Computed values

r²SCAN+rVV10 gives orthorhombic V$_{8}$NiPd (Cmmm) (remark: doubtful: the cell and its end members may not have kept one structure) a ΔH$_{mix}$ relative to V$_{4}$Pd (I4/mmm) and V$_{4}$Ni (I4/mmm) of 16.04 meV/atom.